First-principles data

Formula  Functional  Remark  Reaction energy (each species adsorbed separately) [eV]
the reaction CH3C(CH2)CH3* → CH3C(CH)CH3* + H* on Al-terminated Al3Ti(110)  r2SCAN+rVV10//rev-vdW-DF2  not checked against measurements  0.09
dissociation of adsorbed BO into adsorbed B and O on Al/Ni-terminated NiAl(110)  rev-vdW-DF2  not checked against measurements  0.68